First-principles data

1. BCCs [P-6m2, #187]: PBEsol+D3(BJ) lowest optical phonon at the zone centre (negative if imaginary) 128.0 cm⁻¹